Q: What does PBE give for TiSi3O8 in C2?
A: The calculated band gap E$_g$ is 4.33 eV.